RhCo2Al3 (P4/mmm), (110) surface, 6.1 Å film by MACE-MPA-0 (machine-learned potential) => surface energy 1.98 J m-2
(100) Ta10W surface (C2/m, no. 12), 17.5 Å film by DFT (LDA) (remark: doubtful: it includes the strain energy of another functional's geometry) => surface energy 3.06 J m-2
(110) MoV2 surface (I4/mmm, no. 139), 12.8 Å film by r2SCAN+SOC => surface energy 2.72 J m-2
(10-10) HfRu3Zr2 surface (P-3m1, no. 164), 7.9 Å film by WC (remark: doubtful: it includes the strain energy of another functional's geometry) => surface energy 2.71 J m-2